Calculated properties

With ωB97M-V/SMD//B3LYP-D4, we obtain for the second transition state in the aqueous cleavage of the Ge-H bond of GeH(GeH3)2-H (a cluster model of germanium) by NH3 (3 further explicit waters, etchant at 1 mol/L, direct path with no adduct; at this point: 2 H transfers) an intrinsic atomic orbital partial charge on the central germanium atom of 0.46 e and an IAO partial charge of the leaving hydrogen atom of -0.47 e.